Si at the Σ13 (510)[001] STGB in bcc Mo, X_Mo substitutional at the GB, distance to GB plane 2.2 Å, one X atom per 0.76 nm² | r2SCAN (remark: this method missed its lab check) | solute binding energy relative to a substitutional site in bulk Mo, negative if bound -0.36 eV